Calculated properties

* SnZnCu2S4 [No. 121], neutral V(Cu) center, Cu-rich limit: r2SCAN defect formation enthalpy ΔHf 0.62 eV
* (H3O)LiSO4 [Pna21], N on O's site, site 4a at 0.01 0.3 0.47, in the growth that favours it most: r2SCAN with HSE06 band edges formation energy E_f of the defect with charge +1 for a Fermi level at the top of the valence band 1.07 eV, formation energy E_f of the defect with charge 0 for a Fermi level at the top of the valence band 2.90 eV, formation energy E_f of the defect with charge -1 for a Fermi level at the top of the valence band 5.12 eV
* GeAs4Se7 [No. 164], (0001) slab, outermost layer Se, subsurface As, Se and Ge, from the bulk band edges: r2SCAN+rVV10 VBM depth below vacuum 5.18 eV
* AgInSeS [Cc], neutral In vacancy, In-rich: r2SCAN+rVV10 formation energy without structural relaxation 5.04 eV